Calculated properties

According to PBEsol ΔSCF on r²SCAN+rVV10 geometries, a C atom (bonded to O and 2 C) of intact adsorbed acetone on dehydrated a-SiO2 (strained, exposed Si sites, 1.4 free OH nm⁻²) (adsorbed at a surface density of 0.69 × 10¹⁴ per cm²) (remark: its lab check passed, but had no case like this; one small patch, and a learned potential made the glass; the surface is metastable, as it has a lower form; at best metastable, as a reacted form is lower; less sure, as electrons probably drifted into a level that the hole pulls down) has a C 1s BE (vs. E_vac of the adsorbate-free surface, one-point calibration to experiment) of 294.52 eV.